{"formula": "Ru-Pd-Ga-Al compound RuPdGaAl", "sg": "No. 47", "case": "neutral Ru antisite on the Pd site (Ru(Pd)), 32-atom cell, chemical potentials of the pure elements", "xc": "PET-OMAD-S (machine-learned potential)", "defect formation energy [eV]": 0.47}
{"formula": "Fe-Pt-Pd compound Fe5Pt4Pd", "sg": "No. 12", "case": "neutral Pt antisite on the Fe site (Pt(Fe)) (site 2 of 3), 30-atom cell, chemical potentials of the pure elements", "xc": "PBEsol", "defect formation energy [eV]": 0.10}
{"formula": "Au-Ag-In compound Au8Ag3In2", "sg": "No. 65", "case": "neutral Ag antisite on the In site (Ag(In)), 26-atom cell, chemical potentials of the pure elements", "xc": "PBEsol", "defect formation energy [eV]": 0.81}
{"formula": "In-Bi compound In5Bi", "sg": "No. 155", "case": "neutral O interstitial (O(i)), 24-site supercell, μ_In at the In-rich limit", "xc": "r2SCAN", "remark": "doubtful: it includes the strain energy of another functional's geometry", "defect formation energy [eV]": -2.19}
{"formula": "Rh2AgGa2", "sg": "P4/mbm", "case": "neutral Rh-on-Ag antisite, 30-atom cell, from the pure elements", "xc": "HSE06", "remark": "doubtful: it includes the strain energy of another functional's geometry", "defect formation energy [eV]": 0.09}
{"formula": "Sr-Au-Ga compound SrAu2Ga2", "sg": "No. 129", "case": "neutral Ga monovacancy (V(Ga)) (5-fold site), 30-atom cell, chemical potentials of the pure elements", "xc": "r2SCAN", "defect formation energy [eV]": 1.14}
{"formula": "La-Zn compound LaZn4", "sg": "No. 63", "case": "neutral Zn monovacancy (V(Zn)) (site 3 of 3), 30-site supercell, μ_Zn at the Zn-rich limit", "xc": "r2SCAN+SOC", "remark": "doubtful: it includes the strain energy of another functional's geometry", "defect formation energy [eV]": 1.31}
{"formula": "cesium cadmium sulfide (Cs2CdS2)", "sg": "No. 72", "case": "neutral S self-interstitial (S(i)), 50-atom cell, chemical potentials of the pure elements", "xc": "rMS-RPBEl", "remark": "doubtful: it includes the strain energy of another functional's geometry", "defect formation energy [eV]": 0.57}